DFT results

[transition-state theory with Eckart tunneling on PBE0-D3(BJ)//ωB97X-D3(BJ)] protolysis reaction TiCl₄(g) + CH₃CH(CH₃)OH(g) → Ti(CH₃CH(CH₃)O)Cl₃(g) + HCl(g) (remark: the same calculation in ωB97M-V missed its lab check on rates): base-10 logarithm of the limiting high-pressure rate constant k∞ in cm³ molecule⁻¹ s⁻¹ at 100 °C = -15.7, base-10 logarithm of the limiting high-pressure rate constant k∞ in cm³ molecule⁻¹ s⁻¹ at 200 °C = -15.5, base-10 logarithm of the limiting high-pressure rate constant k∞ in cm³ molecule⁻¹ s⁻¹ at 300 °C = -15.4, base-10 logarithm of the limiting high-pressure rate constant k∞ in cm³ molecule⁻¹ s⁻¹ at 400 °C = -15.3
[transition-state theory with Eckart tunneling on ωB97M-V//ωB97X-D3(BJ)] the gas-phase silylation TaF5 + SiH2Cl2 → Ta(SiHCl2)F4 + HF (remark: not checked against measurements): base-10 logarithm of the limiting high-pressure rate constant k∞ in cm³ molecule⁻¹ s⁻¹ at 100 °C = -39.5, base-10 logarithm of the limiting high-pressure rate constant k∞ in cm³ molecule⁻¹ s⁻¹ at 200 °C = -34.2, base-10 logarithm of the limiting high-pressure rate constant k∞ in cm³ molecule⁻¹ s⁻¹ at 300 °C = -30.7, base-10 logarithm of the limiting high-pressure rate constant k∞ in cm³ molecule⁻¹ s⁻¹ at 400 °C = -28.2
[transition-state theory with Eckart tunneling on r²SCAN-D4//ωB97X-D3(BJ)] the gas-phase reaction Hf(CH3)2Cp2 + cyclo[OSiH2OSiH2OSiH2] → Hf(OSiH2OSiH2OSiH2CH3)(CH3)Cp2, second reactant: a molecular model of a siloxane ring of three Si; surface modeled: silica (remark: not checked against measurements): base-10 logarithm of the limiting high-pressure rate constant k∞ in cm³ molecule⁻¹ s⁻¹ at 100 °C = -29.1, base-10 logarithm of the limiting high-pressure rate constant k∞ in cm³ molecule⁻¹ s⁻¹ at 200 °C = -26.6, base-10 logarithm of the limiting high-pressure rate constant k∞ in cm³ molecule⁻¹ s⁻¹ at 300 °C = -25.0, base-10 logarithm of the limiting high-pressure rate constant k∞ in cm³ molecule⁻¹ s⁻¹ at 400 °C = -23.8
[transition-state theory with Eckart tunneling on PBE0-D3(BJ)//ωB97X-D3(BJ)] bimolecular oxidative-addition reaction between RhCl(PF₃)(g) and CH₃CH₂I(g) producing Rh(C₂H₅)ClI(PF₃)(g) (remark: the same calculation in ωB97M-V missed its lab check on rates; needs a change of spin, so may be far slower; overstated, as the saddle lies below the reactants; may be far slower at low pressure; backside and radical paths weren't searched): log₁₀ k∞ at 100 °C (singlet PES, k∞ in cm³ molec⁻¹ s⁻¹) = -9.8, log₁₀ k∞ at 200 °C (singlet PES, k∞ in cm³ molec⁻¹ s⁻¹) = -10.7, log₁₀ k∞ at 300 °C (singlet PES, k∞ in cm³ molec⁻¹ s⁻¹) = -11.5, log₁₀ k∞ at 400 °C (singlet PES, k∞ in cm³ molec⁻¹ s⁻¹) = -12.1
[transition-state theory with Eckart tunneling on ωB97M-V//ωB97X-D3(BJ)] protolytic elimination of H₂ from SiH₃N(CH₃)₂ + HI to form SiH₂IN(CH₃)₂ in the gas phase (remark: this method missed its lab check on rates): base-10 logarithm of the limiting high-pressure rate constant k∞ in cm³ molecule⁻¹ s⁻¹ at 100 °C = -29.0, base-10 logarithm of the limiting high-pressure rate constant k∞ in cm³ molecule⁻¹ s⁻¹ at 200 °C = -25.7, base-10 logarithm of the limiting high-pressure rate constant k∞ in cm³ molecule⁻¹ s⁻¹ at 300 °C = -23.5, base-10 logarithm of the limiting high-pressure rate constant k∞ in cm³ molecule⁻¹ s⁻¹ at 400 °C = -22.0
[transition-state theory with Eckart tunneling on ωB97M-V//ωB97X-D3(BJ)] the gas-phase protolysis TiI4 + (CH3)2NNH2 → Ti(CH3N(CH3)NH)I3 + HI (remark: this method missed its lab check on rates; overstated, as the saddle lies below the reactants): base-10 logarithm of the limiting high-pressure rate constant k∞ in cm³ molecule⁻¹ s⁻¹ at 100 °C = -14.9, base-10 logarithm of the limiting high-pressure rate constant k∞ in cm³ molecule⁻¹ s⁻¹ at 200 °C = -15.0, base-10 logarithm of the limiting high-pressure rate constant k∞ in cm³ molecule⁻¹ s⁻¹ at 300 °C = -15.0, base-10 logarithm of the limiting high-pressure rate constant k∞ in cm³ molecule⁻¹ s⁻¹ at 400 °C = -15.0
[transition-state theory with Eckart tunneling on CCSD(T)//ωB97X-D3(BJ)] insertion channel of the gas-phase SiH₂ + ZrF₄ reaction leading to Zr(SiH₂F)F₃ (remark: the same calculation in ωB97M-V missed its lab check on rates; in ωB97M-V at 300 °C it's limited by collisions, so only an upper bound; overstated, as the saddle lies below the reactants; may be far slower at low pressure; its basis overbinds saddles with such heavy atoms, so the barrier is probably too low): base-10 logarithm of the limiting high-pressure rate constant k∞ in cm³ molecule⁻¹ s⁻¹ at 100 °C = -9.4, base-10 logarithm of the limiting high-pressure rate constant k∞ in cm³ molecule⁻¹ s⁻¹ at 200 °C = -9.3, base-10 logarithm of the limiting high-pressure rate constant k∞ in cm³ molecule⁻¹ s⁻¹ at 300 °C = -9.3, base-10 logarithm of the limiting high-pressure rate constant k∞ in cm³ molecule⁻¹ s⁻¹ at 400 °C = -9.2
[transition-state theory with Eckart tunneling on PBE0-D3(BJ)//ωB97X-D3(BJ)] the gas-phase reaction HfCpCl3 + SiH(NH2)3 → HfHCl3 + Si(NH2)3(cyclo[CHCHCHCHCH]), second reactant: a molecular model of a hydride on nitride; surface modeled: silicon nitride (remark: not checked against measurements; another of the model's groups binds in the highest saddle, which may lie too low): base-10 logarithm of the limiting high-pressure rate constant k∞ in cm³ molecule⁻¹ s⁻¹ at 100 °C = -35.4, base-10 logarithm of the limiting high-pressure rate constant k∞ in cm³ molecule⁻¹ s⁻¹ at 200 °C = -30.5, base-10 logarithm of the limiting high-pressure rate constant k∞ in cm³ molecule⁻¹ s⁻¹ at 300 °C = -28.0, base-10 logarithm of the limiting high-pressure rate constant k∞ in cm³ molecule⁻¹ s⁻¹ at 400 °C = -26.4
[transition-state theory with Eckart tunneling on PBE0-D3(BJ)//ωB97X-D3(BJ)] gas-phase reaction RuO4 + Si(CH3)(OSiH3)3 → RuO3(OSi(OSiH3)3)(CH3), second reactant: a molecular model of a methyl; surface modeled: a low-k organosilicate (remark: not checked against measurements; spin-contaminated): base-10 logarithm of the limiting high-pressure rate constant k∞ in cm³ molecule⁻¹ s⁻¹ at 100 °C = -47.5, base-10 logarithm of the limiting high-pressure rate constant k∞ in cm³ molecule⁻¹ s⁻¹ at 200 °C = -40.6, base-10 logarithm of the limiting high-pressure rate constant k∞ in cm³ molecule⁻¹ s⁻¹ at 300 °C = -36.1, base-10 logarithm of the limiting high-pressure rate constant k∞ in cm³ molecule⁻¹ s⁻¹ at 400 °C = -32.8
[transition-state theory with Eckart tunneling on CCSD(T)//ωB97X-D3(BJ)] the gas-phase abstraction RhCl(CO)2 + SiH3 → Rh(CO)2 + SiH3Cl (remark: not checked against measurements; in ωB97M-V at 300 °C it's limited by collisions, so only an upper bound; overstated, as the saddle lies below the reactants; its basis overbinds saddles with such heavy atoms, so the barrier is probably too low): base-10 logarithm of the limiting high-pressure rate constant k∞ in cm³ molecule⁻¹ s⁻¹ at 100 °C = -9.4, base-10 logarithm of the limiting high-pressure rate constant k∞ in cm³ molecule⁻¹ s⁻¹ at 200 °C = -9.3, base-10 logarithm of the limiting high-pressure rate constant k∞ in cm³ molecule⁻¹ s⁻¹ at 300 °C = -9.3, base-10 logarithm of the limiting high-pressure rate constant k∞ in cm³ molecule⁻¹ s⁻¹ at 400 °C = -9.2
[transition-state theory with Eckart tunneling on r²SCAN-D4//ωB97X-D3(BJ)] the gas-phase reaction MoOF4 + C6H5OH → MoO(OC6H5)F3 + HF, second reactant: a molecular model of a phenolic hydroxyl; surface modeled: an oxidised carbon mask, or a resist (remark: not checked against measurements): base-10 logarithm of the limiting high-pressure rate constant k∞ in cm³ molecule⁻¹ s⁻¹ at 100 °C = -16.8, base-10 logarithm of the limiting high-pressure rate constant k∞ in cm³ molecule⁻¹ s⁻¹ at 200 °C = -16.5, base-10 logarithm of the limiting high-pressure rate constant k∞ in cm³ molecule⁻¹ s⁻¹ at 300 °C = -16.3, base-10 logarithm of the limiting high-pressure rate constant k∞ in cm³ molecule⁻¹ s⁻¹ at 400 °C = -16.1
[transition-state theory with Eckart tunneling on ωB97M-V//ωB97X-D3(BJ)] the gas-phase silylation TiCl4 + SiH2Cl2 → Ti(SiHCl2)Cl3 + HCl (remark: not checked against measurements): base-10 logarithm of the limiting high-pressure rate constant k∞ in cm³ molecule⁻¹ s⁻¹ at 100 °C = -41.7, base-10 logarithm of the limiting high-pressure rate constant k∞ in cm³ molecule⁻¹ s⁻¹ at 200 °C = -35.9, base-10 logarithm of the limiting high-pressure rate constant k∞ in cm³ molecule⁻¹ s⁻¹ at 300 °C = -32.0, base-10 logarithm of the limiting high-pressure rate constant k∞ in cm³ molecule⁻¹ s⁻¹ at 400 °C = -29.3
[transition-state theory with Eckart tunneling on PW6B95-D3(BJ)//ωB97X-D3(BJ)] gas-phase protolysis NiCp2 + HI → NiCpI + CpH (remark: the same calculation in ωB97M-V missed its lab check on rates): base-10 logarithm of the limiting high-pressure rate constant k∞ in cm³ molecule⁻¹ s⁻¹ at 100 °C = -22.3, base-10 logarithm of the limiting high-pressure rate constant k∞ in cm³ molecule⁻¹ s⁻¹ at 200 °C = -20.3, base-10 logarithm of the limiting high-pressure rate constant k∞ in cm³ molecule⁻¹ s⁻¹ at 300 °C = -18.9, base-10 logarithm of the limiting high-pressure rate constant k∞ in cm³ molecule⁻¹ s⁻¹ at 400 °C = -18.0
[transition-state theory with Eckart tunneling on PBE0-D3(BJ)//ωB97X-D3(BJ)] the gas-phase oxygen transfer WOCl4 + CO → WCl4 + CO2 (remark: the same calculation in ωB97M-V missed its lab check on rates; part of the path wasn't followed, so the barrier may be higher; needs a change of spin, so may be far slower; a far lower saddle may exist; strong spin-orbit coupling is left out): log₁₀ k∞ at 100 °C (singlet PES, k∞ in cm³ molec⁻¹ s⁻¹) = -32.3, log₁₀ k∞ at 200 °C (singlet PES, k∞ in cm³ molec⁻¹ s⁻¹) = -28.4, log₁₀ k∞ at 300 °C (singlet PES, k∞ in cm³ molec⁻¹ s⁻¹) = -25.7, log₁₀ k∞ at 400 °C (singlet PES, k∞ in cm³ molec⁻¹ s⁻¹) = -23.9
[transition-state theory with Eckart tunneling on r²SCAN-D4//ωB97X-D3(BJ)] the gas-phase reaction Ru(C2H5)Cp(CO)2 + Si(OH)(OSiH3)3 → RuCp(OH)(CO)2 + Si(OSiH3)3(CH2CH3), second reactant: a molecular model of a lone silanol; surface modeled: silica (remark: not checked against measurements): base-10 logarithm of the limiting high-pressure rate constant k∞ in cm³ molecule⁻¹ s⁻¹ at 100 °C = -51.3, base-10 logarithm of the limiting high-pressure rate constant k∞ in cm³ molecule⁻¹ s⁻¹ at 200 °C = -44.3, base-10 logarithm of the limiting high-pressure rate constant k∞ in cm³ molecule⁻¹ s⁻¹ at 300 °C = -39.7, base-10 logarithm of the limiting high-pressure rate constant k∞ in cm³ molecule⁻¹ s⁻¹ at 400 °C = -36.4
[transition-state theory with Eckart tunneling on ωB97M-V//ωB97X-D3(BJ)] gas-phase reaction RuO4 + SiF(OSiH3)3 → RuO3(OSi(OSiH3)3)F, second reactant: a molecular model of a fluoride; surface modeled: silica (remark: not checked against measurements; a lower saddle may exist): base-10 logarithm of the limiting high-pressure rate constant k∞ in cm³ molecule⁻¹ s⁻¹ at 100 °C = -34.2, base-10 logarithm of the limiting high-pressure rate constant k∞ in cm³ molecule⁻¹ s⁻¹ at 200 °C = -30.1, base-10 logarithm of the limiting high-pressure rate constant k∞ in cm³ molecule⁻¹ s⁻¹ at 300 °C = -27.4, base-10 logarithm of the limiting high-pressure rate constant k∞ in cm³ molecule⁻¹ s⁻¹ at 400 °C = -25.5
[transition-state theory with Eckart tunneling on PBE0-D3(BJ)//ωB97X-D3(BJ)] the gas-phase protolysis SiCl(CH3)3 + N2H4 → SiCl(CH3)2(NHNH2) + CH4 (remark: the same calculation in ωB97M-V missed its lab check on rates): base-10 logarithm of the limiting high-pressure rate constant k∞ in cm³ molecule⁻¹ s⁻¹ at 100 °C = -43.0, base-10 logarithm of the limiting high-pressure rate constant k∞ in cm³ molecule⁻¹ s⁻¹ at 200 °C = -37.2, base-10 logarithm of the limiting high-pressure rate constant k∞ in cm³ molecule⁻¹ s⁻¹ at 300 °C = -33.2, base-10 logarithm of the limiting high-pressure rate constant k∞ in cm³ molecule⁻¹ s⁻¹ at 400 °C = -30.4
[transition-state theory with Eckart tunneling on PBE0-D3(BJ)//ωB97X-D3(BJ)] gas-phase ligand-exchange reaction WCl₅ + SiH₂Cl₂ → WHCl₄ + SiHCl₃ (remark: not checked against measurements; strong spin-orbit coupling is left out): base-10 logarithm of the limiting high-pressure rate constant k∞ in cm³ molecule⁻¹ s⁻¹ at 100 °C = -21.9, base-10 logarithm of the limiting high-pressure rate constant k∞ in cm³ molecule⁻¹ s⁻¹ at 200 °C = -20.5, base-10 logarithm of the limiting high-pressure rate constant k∞ in cm³ molecule⁻¹ s⁻¹ at 300 °C = -19.5, base-10 logarithm of the limiting high-pressure rate constant k∞ in cm³ molecule⁻¹ s⁻¹ at 400 °C = -18.8
[transition-state theory with Eckart tunneling on ωB97M-V//ωB97X-D3(BJ)] gas-phase reaction HfCp2Cl2 + SiH3NHSiH3 → Hf(N(SiH3)2)Cp2Cl + HCl, second reactant: a molecular model of an imide bridge; surface modeled: silicon nitride (remark: not checked against measurements): base-10 logarithm of the limiting high-pressure rate constant k∞ in cm³ molecule⁻¹ s⁻¹ at 100 °C = -26.1, base-10 logarithm of the limiting high-pressure rate constant k∞ in cm³ molecule⁻¹ s⁻¹ at 200 °C = -24.1, base-10 logarithm of the limiting high-pressure rate constant k∞ in cm³ molecule⁻¹ s⁻¹ at 300 °C = -22.8, base-10 logarithm of the limiting high-pressure rate constant k∞ in cm³ molecule⁻¹ s⁻¹ at 400 °C = -21.8
[transition-state theory with Eckart tunneling on PBE0-D3(BJ)//ωB97X-D3(BJ)] gas-phase reaction between YCl₃ and atomic H yielding YCl₂ and HCl by abstraction (remark: not checked against measurements): base-10 logarithm of the limiting high-pressure rate constant k∞ in cm³ molecule⁻¹ s⁻¹ at 100 °C = -18.8, base-10 logarithm of the limiting high-pressure rate constant k∞ in cm³ molecule⁻¹ s⁻¹ at 200 °C = -16.4, base-10 logarithm of the limiting high-pressure rate constant k∞ in cm³ molecule⁻¹ s⁻¹ at 300 °C = -14.9, base-10 logarithm of the limiting high-pressure rate constant k∞ in cm³ molecule⁻¹ s⁻¹ at 400 °C = -14.0
[transition-state theory with Eckart tunneling on ωB97M-V//ωB97X-D3(BJ)] vapor-phase conversion of SiF₄ and CH₃ into SiF₃ and CH₃F by an abstraction mechanism: base-10 logarithm of the limiting high-pressure rate constant k∞ in cm³ molecule⁻¹ s⁻¹ at 100 °C = -50.1, base-10 logarithm of the limiting high-pressure rate constant k∞ in cm³ molecule⁻¹ s⁻¹ at 200 °C = -42.1, base-10 logarithm of the limiting high-pressure rate constant k∞ in cm³ molecule⁻¹ s⁻¹ at 300 °C = -36.8, base-10 logarithm of the limiting high-pressure rate constant k∞ in cm³ molecule⁻¹ s⁻¹ at 400 °C = -33.1
[transition-state theory with Eckart tunneling on ωB97M-V//ωB97X-D3(BJ)] gas-phase protolysis IrCp(CO)2 + CH3OH → Ir(CH3O)(CO)2 + CpH (remark: this method missed its lab check on rates): base-10 logarithm of the limiting high-pressure rate constant k∞ in cm³ molecule⁻¹ s⁻¹ at 100 °C = -31.7, base-10 logarithm of the limiting high-pressure rate constant k∞ in cm³ molecule⁻¹ s⁻¹ at 200 °C = -26.8, base-10 logarithm of the limiting high-pressure rate constant k∞ in cm³ molecule⁻¹ s⁻¹ at 300 °C = -24.1, base-10 logarithm of the limiting high-pressure rate constant k∞ in cm³ molecule⁻¹ s⁻¹ at 400 °C = -22.6
[transition-state theory with Eckart tunneling on PBE0-D3(BJ)//ωB97X-D3(BJ)] protolysis reaction MoF₆(g) + (CH₃)₃CNH₂(g) → Mo((CH₃)₃CNH)F₅(g) + HF(g) (remark: the same calculation in ωB97M-V missed its lab check on rates): base-10 logarithm of the limiting high-pressure rate constant k∞ in cm³ molecule⁻¹ s⁻¹ at 100 °C = -23.9, base-10 logarithm of the limiting high-pressure rate constant k∞ in cm³ molecule⁻¹ s⁻¹ at 200 °C = -22.1, base-10 logarithm of the limiting high-pressure rate constant k∞ in cm³ molecule⁻¹ s⁻¹ at 300 °C = -20.8, base-10 logarithm of the limiting high-pressure rate constant k∞ in cm³ molecule⁻¹ s⁻¹ at 400 °C = -20.0
[transition-state theory with Eckart tunneling on PBE0-D3(BJ)//ωB97X-D3(BJ)] the gas-phase oxidative addition Rh(acac)(cod) + HI → RhH(acac)(cod)I, acac: acetylacetonate, cod: 1,5-cyclooctadiene (remark: the same calculation in ωB97M-V missed its lab check on rates; may be far slower at low pressure): base-10 logarithm of the limiting high-pressure rate constant k∞ in cm³ molecule⁻¹ s⁻¹ at 100 °C = -14.4, base-10 logarithm of the limiting high-pressure rate constant k∞ in cm³ molecule⁻¹ s⁻¹ at 200 °C = -14.4, base-10 logarithm of the limiting high-pressure rate constant k∞ in cm³ molecule⁻¹ s⁻¹ at 300 °C = -14.3, base-10 logarithm of the limiting high-pressure rate constant k∞ in cm³ molecule⁻¹ s⁻¹ at 400 °C = -14.3